At the MACE-MPA-0 (machine-learned potential) level, PbCdSe2 (R-3m) shows a bulk modulus K of 49 GPa.
According to RPBE, Zn3CdSeTe3 (Pmm2) has a bulk modulus K of 39 GPa.
According to PET-OMat-S (machine-learned potential), ordered Ga0.5Al0.5N (P4/mmm) (on the lattice of ScAlN2) has a bulk modulus K of 131 GPa.
At the PET-OMat-S (machine-learned potential) level, YbCa (Pmmn) (remark: doubtful: it relaxed to a cell whose proportions differ from the given one's by over 8%) shows a bulk modulus K of 26 GPa.
According to SevenNet-l3i5 (machine-learned potential), CuAu-I-type GaSb0.5As0.5 has a bulk modulus K of 48 GPa.
At the DFT-PBEsol level, half-Heusler MnPdSb (F-43m) shows a bulk modulus K of 112 GPa.
According to SevenNet-l3i5 (machine-learned potential), VFe2Al (Fm-3m) has a bulk modulus K of 215 GPa.
According to DFT-PBEsol, ScIn2GaO6 (R3) has a bulk modulus K of 180 GPa.
At the SevenNet-l3i5 (machine-learned potential) level, TaWGeSi3 (P4mm) shows a bulk modulus K of 200 GPa.
According to PET-MAD-S 1.6 (machine-learned potential), CaAgScN2 (R3m) has a bulk modulus K of 86 GPa.
At the PET-OMat-S (machine-learned potential) level, SnGe (P3m1) shows a bulk modulus K of 42 GPa.
According to PBEsol+D3, InN has a bulk modulus K of 142 GPa. When it is measured, the bulk modulus is 125.5 GPa (wurtzite, fitted with unusually high pressure derivative 12.7, angle-dispersive X-ray diffraction).
According to DFT-PBE, ordered Ta0.5Nb0.5N (P4/mmm) has a bulk modulus K of 320 GPa.
According to PET-OMAD-S (machine-learned potential), CaAgGe (P-62m) has a bulk modulus K of 63 GPa.
According to DFT-PBEsol, Ga3P2As (P3m1) has a bulk modulus K of 80 GPa.
At the DFT-PBEsol level, Pb3Si (P-4m2) shows a bulk modulus K of 37 GPa.
According to PET-OMat-S+D3(BJ) (machine-learned potential), AlIn3Sb2P2 (Amm2) has a bulk modulus K of 54 GPa.
At the SevenNet-0 (machine-learned potential) level, IrCu (P-6m2) shows a bulk modulus K of 262 GPa.
At the DFT-PBEsol level, Nb2KRbO6 (P4/mmm) shows a bulk modulus K of 189 GPa.
According to MACE-MPA-0 (machine-learned potential), NbSbO5 (Cc) has a bulk modulus K of 113 GPa.
At the PET-OMAD-S (machine-learned potential) level, Mo2NbTi (P2/m) shows a bulk modulus K of 185 GPa.
According to Stillinger-Weber (force field), 4H-ZnS (started as P63mc (form 1)) has a bulk modulus K of 80 GPa. Experiment gives ZnS (phase not stated) a bulk modulus of 76.3 GPa.
At the MEAM (force field) level, MnFe2 (P-3m1) (remark: not the ground state) shows a bulk modulus K of 160 GPa.
At the PET-OMat-S (machine-learned potential) level, HfTa2TiO8 (Cmm2) shows a bulk modulus K of 207 GPa.
At the MACE-MPA-0+D3(BJ) (machine-learned potential) level, ZrGeSi2O8 (P1) shows a bulk modulus K of 12 GPa.
According to Stillinger-Weber (force field), HgCd3Se3Te (P3m1) has a bulk modulus K of 49 GPa.
According to DFT-PBE, rock-salt HfN (Fm-3m) has a bulk modulus K of 270 GPa. In the lab, it shows a bulk modulus of 306 GPa (rock salt).
According to DFT (LDA), ScYN2 (P4/mmm) has a bulk modulus K of 200 GPa.
According to PET-OMat-S (machine-learned potential), AlGaNP (P3m1) has a bulk modulus K of 99 GPa.
At the MACE-MPA-0 (machine-learned potential) level, MoZrSiN (R3m) shows a bulk modulus K of 95 GPa.
At the MACE-MPA-0 (machine-learned potential) level, CoNiB2 (P21/m) shows a bulk modulus K of 254 GPa.
At the EAM (force field) level, Ni2AlCo (R3m) (remark: doubtful: it relaxed to a cell whose proportions differ from the given one's by over 8%) shows a bulk modulus K of 117 GPa.